In2 Ir2 Mg1 Y1 [P3̄m1] by revTPSS => energy of formation -0.4 eV/atom